Computed values

a (100)-oriented Zr2Ge surface (I4/mmm) (3.9 Å thick film) was studied in DFT-r2SCAN, where its DOS near EF (about ±0.2 eV) equals 1.271 states/eV per atom.